Simulation summary

Task: estimate the r2SCAN+rVV10 result for Fm-3m CaO(100) on I4/mmm Ca4P2O(001).
Answer: ideal work of separation 0.633 J/m^2, shortest nearest-neighbor distance across the interface 2.40 Å and interface dipole -1.01 eV

Q: What does r2SCAN+rVV10 give for a cubic ZrO₂(110)/Nb₂O₅(100) junction?
A: The ideal work of separation is 2.15 J/m^2, the shortest nearest-neighbor distance across the interface is 1.93 Å and the interface dipole is -2.77 eV.

Q: What does r2SCAN+rVV10 give for R-3m Bi2Te2S(0001) on Pmna PdP2O6(210)?
A: The ideal work of separation is 0.543 J/m^2, the shortest nearest-neighbor distance across the interface is 2.69 Å and the interface dipole is -2.19 eV.

Q: What does r2SCAN+rVV10 give for a ScPd₃(111)/cubic HfO₂(111) junction (remark: this method failed a lab check: work of separation)?
A: The ideal work of separation is 1.41 J/m^2.

Q: What does r2SCAN+rVV10 give for a MoP(101̄1)/Li₂O(111) junction, fit 2 (remark: this method failed a lab check: work of separation)?
A: The ideal work of separation is 0.805 J/m^2.

Q: What does r2SCAN+rVV10 give for a hexagonal MoS₂(0001)/MoSe₂(0001) junction?
A: The ideal work of separation is 0.376 J/m^2, the shortest nearest-neighbor distance across the interface is 3.62 Å and the interface dipole is 0.0665 eV.

Task: estimate the r2SCAN+rVV10 result for P42/mnm MoO2(100) on I41/amd Mg2NF(101), fit 2 (remark: this method failed a lab check: work of separation).
Answer: ideal work of separation 0.770 J/m^2

Q: What does r2SCAN+rVV10 give for Fm-3m Al(100) on P21/c As2S3(010) (remark: this method failed a lab check: work of separation)?
A: The ideal work of separation is 1.55 J/m^2.

Task: estimate the r2SCAN+rVV10 result for an Y₂GeO₅(201̄)/Cu₂ZnGeS₄(110) junction.
Answer: ideal work of separation 0.767 J/m^2, shortest nearest-neighbor distance across the interface 1.86 Å and interface dipole -0.953 eV

Task: estimate the r2SCAN+rVV10 result for a CdGeAs₂(100)/Rb₂PbCl₆(111) junction.
Answer: ideal work of separation 0.750 J/m^2, shortest nearest-neighbor distance across the interface 2.21 Å and interface dipole -1.35 eV

Task: estimate the r2SCAN+rVV10 result for a ScGe₂(001)/Pd₁₃Te₃(110) junction.
Answer: ideal work of separation 3.10 J/m^2, shortest nearest-neighbor distance across the interface 2.38 Å and junction contact potential -0.803 eV

Q: What does r2SCAN+rVV10 give for a Mg₂Ge(111)/InGaZnO₄(112̄0) junction?
A: The ideal work of separation is 1.78 J/m^2, the shortest nearest-neighbor distance across the interface is 1.95 Å and the interface dipole is -1.10 eV.